Mo2P3 (P-6m2), neutral P interstitial, 35-atom cell, P-rich | DFT-PBEsol | defect formation energy 4.25 eV
ScNbPt2Sn2 (Pmn21), (100) surface, 6.6 Å film | DFT-r2SCAN | surface energy 1.81 J/m²